Calculated properties

4H-silicon carbide (space group No. 186), initial symmetry P63mc, configuration 1; PBEsol; ΔE relative to R3m -0.47 meV atom⁻¹
6H-zinc sulfide (space group No. 186), P63mc symmetry prior to optimization; PBE; ΔE relative to R3m -0.33 meV atom⁻¹